Calculated properties

Formula  Symmetry  System  Functional  Remark  Result
Hf2FeCu3Al2  P3m1, trigonal  -  HSE06  -  calculated band gap 0.00 eV
Ti2CoAl4  Cm  -  r²SCAN+rVV10  doubtful: it includes the strain energy of another functional's geometry  ΔHf -0.29 eV/atom
Cd2Sn3S3Se2  R-3m  -  PBEsol  doubtful: the gap is so narrow that the bands may be crossed or inverted  calculated smallest direct gap 0.106 eV
ordered In0.75Al0.25As0.5Sb0.5  P-4m2, tetragonal  -  MACE-MPA-0 (machine-learned potential)  -  C44 30.35 GPa; Hill-averaged Poisson ratio 0.310; theoretical Vickers hardness (Hv, empirical model) 3.248 GPa; longitudinal sound speed in the polycrystalline material 3.898 km s⁻¹; transverse wave speed cT in a polycrystalline solid 2.045 km s⁻¹; Debye characteristic temperature from elastic data 217.1 K
InMnVF6  P312  -  PBEsol  -  ΔHf -2.35 eV/atom
AgCu2AsSe4  P-42m  -  PBEsol  -  lattice constant a 5.304 Å; cell length c 5.654 Å; theoretical density 6.533 g/cm³; average nearest-neighbor distance 2.488 Å
AgRh2CoAl4  R-3m, rhombohedral  -  LAK  doubtful: it includes the strain energy of another functional's geometry  ΔHf -0.54 eV/atom
C6Br4F8N2O6  P-1  -  r2SCAN  doubtful  harmonic mean of the directional hole effective masses 3.747 m0
MgSnBr6  P312, trigonal  -  WC  -  conduction-band effective mass 0.17 m0
ZrAuGa  P63/mmc  -  PBEsol  -  average DOS within approximately ±0.2 eV of the Fermi level 0.722 states/eV per atom; GH 62.80 GPa; Hill-averaged Young's modulus 164.0 GPa; C11 272.6 GPa; C12 105.8 GPa; C13 100.2 GPa
HfTiVSe6  Cm  -3% uniaxial strain along [010]  r²SCAN+D3(BJ)  -  lattice constant a 13.85 Å; lattice parameter b 3.464 Å; cell length c 8.717 Å; theoretical density 6.263 g/cm³; average nearest-neighbor distance 2.548 Å; d_min(Hf–first shell) 2.600 Å
Zn2NiO3  P-3m1, trigonal  -  PBEsol  -  volume per atom 9.5 A^3/atom